Computed values

| formula | symmetry | case | method | remark | result |
|---|---|---|---|---|---|
| Si(100)-(2×1), with one H on each dimer atom | - | surface Si atom (bonded to 3 Si, and to Sb of the adsorbate; level with the adsorbate-free surface's top heavy atom) beside the adsorbed product of the step Si-H* + SbCl3 → Si-SbCl2* + HCl, coverage 0.85 per nm² | PBEsol ΔSCF on r2SCAN+rVV10 geometries | its lab check passed, but had no case like this; the product may have lower forms; less sure, as electrons probably drifted into a level that the hole pulls down | core-level Si 2p3/2 binding energy (from the vacuum level of the adsorbate-free surface, calibrated to one measured line) 104.26 eV; core-level Si 2p3/2 binding-energy shift (relative to the substrate's own line) 0.27 eV |
| S-adsorbed ZrN(100) (θ = 4.8 S/nm², initially adsorbate-free surface) | - | lateral cell area of 0.84 nm² | r2SCAN+rVV10 | a rebuilt layer, which a real surface needn't reach | work function 5.23 eV; change in work function from the unmodified surface 2.95 eV |
| Sn-O scission by H2SO4(aq) in Sn(CH3)(OH)2-OSn(OH)2CH3 (Sn-oxo resist cluster model) | - | 3 additional explicit water molecules, 1 M preassociated etchant, incoming ligand binds to the metal first | ωB97M-V/C-PCM//B3LYP-D4 | this method missed its lab check; includes the metal's uptake of water; the metal may hold too few waters; forms with a further bridge, which can be much lower, were left out | Gibbs energy of the reactant complex relative to the separated reactants (25 °C) -79.9 kJ/mol; Gibbs energy of the first transition state relative to the separated reactants (Sn-O forms, 25 °C) -60.3 kJ/mol |
| baddeleyite (zirconium dioxide) | - | niobium–strontium complex (Nb_{Zr}–Sr_{Zr}), charge -2, spin 1/2, about C1 symmetry, nucleus: Zr with 7 O at 1.99 to 2.31 Å, 3.92 Å from the atom with the most spin | DD-PBE0 on HSE06 geometries | hardly checked against measurements for such a metal; the isotropic part is numerically unsure by about 3 MHz; the isotropic part lacks core polarization | isotropic ⁹¹Zr hyperfine coupling a 4.43 MHz |
| In-Ga-Zn oxide (amorphous, 5:1:6 metal atomic ratio) | - | O atom (neighbours In at 2.12 Å (which has 5 O), In at 2.15 Å (6 O), In at 2.21 Å (3 O); 3.06 Å from the defect) at an O vacancy with one H 2.1 Å away (charge -1; as H on metal; the missing O was bonded to 2 In and 2 Zn; the metals nearest to the vacant site are In at 1.4 Å, Zn at 2.2 Å, Zn at 2.6 Å, Zn at 2.7 Å and In at 2.7 Å) | DFT (r2SCAN) | not checked against measurements; a learned potential made the glass; the structure isn't a minimum in HSE06; it may ionize in a larger cell; metals trap two of the electrons, and in HSE06 such forms are almost never as stable as charge +1; without the cell's charged background, about 0.2 eV higher per unit of positive charge; with the core hole its sign may differ | initial-state O 1s binding-energy shift (relative to its element's mean in the defect-free film) -0.25 eV; initial-state O 1s binding-energy shift (relative to the same atom without the defect) -0.23 eV |
| copper | Fm-3m | cleavage fracture along a (100) sheet of F_i defects, 3.92 F atoms/nm² (1 per 4 primitive surface cells), charge-neutral supercell, cleaved between atomic layers 1.79 Å apart | PBEsol on rescaled r2SCAN geometries | not checked against measurements | change in the rigid work of separation per F atom (from the pure crystal's) -2.57 eV; peak traction (in rigid separation, estimated at r2SCAN's peak opening) 15.1 GPa; relative change in the peak traction (from the pure crystal's, estimated at r2SCAN's peak opening) -39.6 % |
| In-Ga-Zn oxide (amorphous, 2:1:1 metal atomic ratio) | - | In atom (bonded to 5 O at 2.07 to 2.22 Å), pristine, quenched model 8 | HSE06 on r2SCAN geometries | such values missed their lab check, which had only other elements; a learned potential made the glass | quadrupole coupling C_Q of ¹¹⁵In 177 MHz |
| reaction Ru(C2H5)Cp(CO)2* → Ru(C2H5)Cp(CO)* + CO* on Ru(10-15) precovered with 8.9 O per nm² | - | simulation cell of 1.69 nm² in the surface plane | rev-vdW-DF2 | this method missed its lab check on clean surfaces' barriers; the layer has a lower arrangement that the search missed; the barrier may be too high, as the path starts above the reactants' lowest state; the layer rearranges into a higher form than its reference, and a lower one may exist; the search may have missed a lower arrangement of the layer; it binds differently on the clean surface | energy of the transition state less that on the clean surface, both relative to the gas 1.95 eV |
| ordered Sc0.125Al0.875N | Cm | cerium substitutional on scandium (Ce_{Sc}), chemically ordered alloy | DD-RSH-CAM | - | distance from the Ce atom to its nearest neighbour, N (charge +1) 2.13 Å; displacement of the Ce atom from the lattice site (charge +1) 0.02 Å; distance from the Ce atom to its nearest neighbour, N (charge 0) 2.23 Å; displacement of the Ce atom from the lattice site (charge 0) 0.05 Å |
| bare GaAs(110) | - | O atom (bonded to 3 Ga of the surface) of reacted N2O (split into N2 (with no bond to the surface) and O (on Ga)), coverage 0.74 per nm² | PBEsol ΔSCF on r2SCAN+rVV10 geometries | not checked against measurements; other products may be lower | core-level O 1s binding-energy shift (relative to O bonded to N in gaseous N2O) -6.65 eV |
| In-Ga-Zn oxide (amorphous, 2:1:3 metal atomic ratio) | - | O atom (bonded to 4 Zn; 3.03 Å from the defect) at interstitial H (charge -1; as a hydroxyl; nearest metals Zn at 2.4 Å, Zn at 2.5 Å, Ga at 2.5 Å, In at 2.8 Å and Ga at 3.0 Å) | DFT (r2SCAN) | such values missed their lab check; a learned potential made the glass; metals trap two of the electrons, and in HSE06 such forms are almost never as stable as charge +1; includes a lasting rearrangement of the glass | quadrupole coupling C_Q of ¹⁷O 1.73 MHz; field-gradient asymmetry η 0.68 |
| alpha-cristobalite SiO2 (101) surface, single silanol coverage 4.9 /nm² | - | reaction O-Zr(C5H5)(NMe2)2* + O3 → O-Zr(C5H5)(NMe2)(NMeCH2-OOOH)* (oxidant's insertion; following O-H* + ZrCp(NMe2)3 → O-Zr(C5H5)(NMe2)2* + HNMe2; the grafted Zr is bonded to one O of the surface), 1.63 nm² slab cell | transition-state theory on RPBE//r2SCAN+rVV10 | not checked against measurements; a higher saddle may lie on the way; a lower path may exist; one determinant describes ozone poorly | log10 of the rate of crossing the barrier in s⁻¹ (from the gas at 1 Torr, per free site, 100 °C) 3.5; log10 of the rate of crossing the barrier in s⁻¹ (from the gas at 1 Torr, per free site, 200 °C) 2.9; log10 of the rate of crossing the barrier in s⁻¹ (from the gas at 1 Torr, per free site, 300 °C) 2.6; log10 of the rate of crossing the barrier in s⁻¹ (from the gas at 1 Torr, per free site, 400 °C) 2.4 |
| aqueous H2O2 oxidation, with HF participating, of the Ge–Si bond in a cluster mimicking SiGe (GeH3-SiH3) | - | microsolvated with 3 more H2O, 1 mol/L etchant, pre-formed etchant complex, alternative route, oxidation in a single step | ωB97M-V/C-PCM//B3LYP-D4 | this method missed its lab check; ωB97M-V's barriers for Ge and SiGe are far above those from measured etch rates | Gibbs energy barrier at 25 °C (largest rise from the reactants or any minimum reached first) 143.0 kJ/mol |
| N incorporated interstitially just under the mixed Al–Rh termination of RhAl(110) | - | N coverage 5.3 atoms/nm² (4 per cell), most weakly bound atom at its most stable subsurface site within 2.15 Å of the surface, the rest staying adsorbed | rev-vdW-DF2 | - | vibrational frequency of N in the fixed host (lowest of three modes) 384 cm⁻¹; vibrational frequency of N in the fixed host (middle of three modes) 436 cm⁻¹; vibrational frequency of N in the fixed host (highest of three modes) 604 cm⁻¹ |
| alpha-aluminum oxide | - | hafnium–yttrium complex (Hf_{Al}–Y_{Al}), most stable geometry for each charge state | hybrid DFT (HSE06) | not checked against measurements | transition level above valence band (+1/0) 6.49 eV; pressure coefficient of the transition level's height above the valence band (+1/0) 13 meV/GPa; pressure coefficient of the transition level's depth below the conduction band (+1/0) 38 meV/GPa |
| the reaction AlH3Cl* → AlH3* + Cl* on Al-terminated NiAl(100) | - | - | rev-vdW-DF2 | - | Al-Cl distance in the transition state (breaking bond) 3.17 Å; magnitude of the transition state's imaginary frequency (rigid slab) 65 cm-1; net Bader charge on the adsorbate in the transition state -1.85 e; zero-point correction to the forward barrier -0.03 eV |
| Al vacancy in the interfacial region of pseudomorphic Al0.5Ga0.5N on GaN(0001) | - | distance 4.1 Å into the Al0.5Ga0.5N from interface 1, Ga-face GaN(0001) against Al0.5Ga0.5N, site coordinated by 4 N | TASK | one site in one model; one charge is only metastable; the defect moves or rebonds away from this site; not converged with the cell's size; the same calculation in HSE06 missed its lab check | transition level above valence band of GaN (+4/+3) -0.48 eV |
| RuCp2 adsorbed on GaN(0001), with three F for every four top Ga atoms | - | molecular adsorption, coverage 0.95 nm⁻² | ωB97M-V//r2SCAN+rVV10 | not checked against measurements; the slab has an unscreened polarization field; a bond of the surface opens | adsorption energy (negative if bound) -1.43 eV |
| [Co(C7H4O3)(H2O)4] in water | - | octahedral, quartet, ligand bound by 1 carboxyl O and 1 phenolic O; ligand, in any protonation state: salicylate | B3LYP-D4/C-PCM with 12 explicit outer waters | - | mean bond length from Co to the ligand's phenolic O 2.039 Å; mean bond length from Co to the ligand's carboxyl O 2.061 Å; mean bond length from Co to water 2.165 Å; number of hydrogen bonds donated to the outer waters 8; number of hydrogen bonds accepted from the outer waters 6 |
| amorphous InGaZnO4 surface carrying 6.9 × 10¹⁴ OH/cm² | - | band of the antisymmetric Zn-O stretch of O bonded to two Zn and Zr (one mode per cell) at the reacting site before the step O-ZrCl3* + H2O → O-ZrCl2(OH)* + HCl (earlier: ZrCl4 binds at O-H and loses Cl as HCl), lateral cell size 1.2 nm² | rev-vdW-DF2 | such values missed their lab check in r2SCAN+rVV10; one small patch, and a learned potential made the glass; other bonds also changed, which the equation doesn't show; less sure, as it couples to atoms that were held | harmonic wavenumber 437 cm-1 |
| antiferrodistortive STO | - | vacancy–hydrogen complex (V_{Sr}–H_{i}), charge -1, Cs symmetry, local vibrational mode: the highest of 2, mainly a stretch of O-H | PBEsol at r2SCAN's lattice | the perfect host has unstable modes in r2SCAN | harmonic wavenumber 3611 cm-1 |
| (-111) surface of HfF4 | - | reaction Hf* + 4 F* + 4 SiH4(g) → Hf vacancy + HfH4(g) + 4 SiH3F(g) at a top Hf atom (originally bonded to 6 F), lateral cell area of 1.78 nm² | r2SCAN+rVV10 | this method missed its lab check on which materials etch | overall reaction energy per atom removed 7.96 eV |
| clean TiN(100) slab | - | C atom (in C6H14N; bonded to 3 H and C; one of 4 alike) of the adsorbed product of the step SiH3(NiPr2) → SiH3* + NiPr2*, at a coverage of 0.86/nm² | r2SCAN+rVV10 | the product may have lower forms | bond length C-H 1.09 Å; bond length C-C 1.53 Å; height above the adsorbate-free surface's top heavy atom 3.3 Å |
| Mo(CO)6 adsorbed on chlorinated monoclinic HfO2(-111), with 2.3 terminal Cl and 6.9 bridging Cl per nm² | - | coverage 0.76 per nm², intact | r2SCAN+rVV10 | not checked against measurements | adsorption energy (negative if bound) -0.48 eV |
| the gas-phase dissociative ionization e⁻ + Y(NHMe)3 → Y(NHMe)2⁺ + NHMe + 2 e⁻ | - | - | PBE0-D3(BJ)//ωB97X-D3(BJ) | not checked against measurements | thermochemical threshold energy at 0 K 8.90 eV |
| beta-gallium(III) oxide | - | gallium vacancy (V_{Ga}), charge +1, spin 1, on the Ga site with 4 O at a mean 1.84 Å, about C1 symmetry, nucleus: Ga with 6 O at 1.91 to 2.17 Å, 8.55 Å from the atom with the most spin | DD-PBE0 on HSE06 geometries | a lower, rearranged state exists; the state is in doubt; the isotropic part lacks core polarization | isotropic ⁶⁹Ga hyperfine coupling a -10.6 MHz; axial ⁶⁹Ga hyperfine coupling b (A∥ = a + 2b) 0.66 MHz |
| molybdenum monocarbide | P-6m2 | Ti impurity, element-rich limits at μi = μi(pure element) or where a vacancy formation energy reaches zero, other compounds neglected | optB86b-vdW on r2SCAN geometries | not checked against measurements | equilibrium activation energy of diffusion as an interstitial, from its most stable site (Mo-rich) 8.96 eV; equilibrium activation energy of diffusion as an interstitial, from its most stable site (C-rich) 9.41 eV |
| IrAl | Pm-3m | vacancy-mediated migration of manganese, substitutional on the Al site, paired with V_Al | DFT (r2SCAN) | this method missed its lab check; the ideal crystal is unstable in this method | activation energy of diffusion at a fixed vacancy concentration 3.16 eV |
| diamond (carbon) | - | aluminum–oxygen complex (Al_{C}–O_{C}), charge -2, spin 1/2, about C1 symmetry, nucleus: C with 4 C at 1.48 to 1.56 Å, 1.48 Å from the atom with the most spin | hybrid DFT (HSE06) | - | principal ¹³C hyperfine value (smallest in size) -21.2 MHz; principal ¹³C hyperfine value (middle in size) -25.8 MHz; principal ¹³C hyperfine value (largest in size) -26.4 MHz; core-polarization part of the isotropic ¹³C hyperfine coupling 3.02 MHz |
| Nb–tBu bond cleavage in gaseous Nb(tBu)F4 to form NbF4 and tBu | - | - | PBE0-D3(BJ)//ωB97X-D3(BJ) | not checked against measurements | bond dissociation energy at 0 K 1.89 eV |
| luzonite Ga0.75Al0.25As | P-43m | gold substitutional on aluminum (Au_{Al}), chemically ordered alloy | G0W0@r2SCAN + r2SCAN relaxation energies | spin-orbit coupling matters here, and is left out; less sure for a partly filled d or f shell; not converged with the cell's size; not checked against measurements | transition level above valence band (-1/-2) 0.89 eV |
| Ta5N6 | P6_3/mcm | interstitial carbon atom (C_{i}), lowest-energy site, kick-out configuration with C on the N site, C coordinated by 1 N, host N displaced from lattice sites | DFT (r2SCAN) | the real crystal is probably full of vacancies, unlike this ideal one | shortest C-N distance 1.38 Å; distance of C from the nearest ideal N site (a vacated one) 0.23 Å |